formula  space group  case  lab value  method  computed energy band gap [eV]
Sr2Ir2Sn  C2/c  (100) surface, 9.9 Å film  -  r²SCAN+SOC  0.00
Au₂Cu₈Si  -  (100)-oriented slab, about 13 Å thick (on the ordered crystal's own axes), with Li for the outermost Au  -  hybrid DFT (HSE06)  0.00
hexagonal SnZnTe₂  P6₃mc, #186  nanosheet, 3 layers  -  HISS  0.00
Hf₄TiC₅  -  (100)-oriented slab, about 7 Å thick ({310} on the underlying cubic axes), with Ge for the outermost C  -  HSEsol+SOC  0.00
(100) tetragonal ScRuPtSn surface  I4̄m2, #119  10.7 Å film  -  HISS  0.00
Cd2ZnS2Te  Cm  (010) surface, 8.3 Å film  -  HISS+SOC  2.95
(0001) rhombohedral TaMo₆ surface  R3̄m, #166  6.4 Å film  -  vdW-DF2  0.00
Mg₄PdAu₂  -  (0001)-oriented slab, about 15 Å thick (on the ordered crystal's own axes)  -  hybrid DFT (HSE06)  0.00
monoclinic Fe₄Si₅Ge₃  C2, #5  -  -  SCAN  0.30
Sc3Pt4In  R-3m  (10-10) surface, 6.6 Å film  -  vdW-DF3-opt2  0.00
tetragonal Ca₂Mn₃NiAs₄  P4̄m2, #115  -  -  DFT-PBEsol  0.00
(001) orthorhombic CaMgIn surface  Pnma, #62  13.1 Å film  -  r²SCAN+SOC  0.00
rhombohedral Al₂S₃  R3̄c, #167  -  Al2S3 (α, P61): band gap = 4.1 eV (300 K)  B3LYP  3.78
(100) tetragonal U₂Ru₂Sn surface  P4/mbm, #127  7.5 Å film  -  hybrid DFT (HSE06)  0.00
(100) orthorhombic La₂Pd₂Cu surface  Immm, #71  6.8 Å film  -  HISS+SOC  0.00
orthorhombic Sn₂ZnO₃  Pmn2₁, #31  nanosheet, 2 layers  -  DFT (LDA)  1.65
SrAgAl2Si  Imm2  (100) surface, 4.2 Å film  -  DFT (LDA)  0.00
(101̄0) rhombohedral V₃Mo₃Sb₂ surface  R32, #155  8.1 Å film  -  DFT-PBEsol  0.00
monoclinic La₆C₂N  C2/m, #12  -  -  MVS  0.00
(100) monoclinic AgIn surface  P2₁/m, #11  6.5 Å film  -  DFT (r2SCAN)  0.00
CdHg4SSe4  Imm2  (100) surface, 8.6 Å film  -  DFT-PBEsol  0.65
Pt2NiAl4  R-3m  (10-10) surface, 4.8 Å film  -  DFT (LDA)  0.00
Ta3As  I-4  (110) surface, 14.5 Å film  -  hybrid DFT (HSE06)  0.00
(101̄1) rhombohedral IrRh₂In₄ surface  R3̄m, #166  11.5 Å film  -  DFT-PBEsol  0.00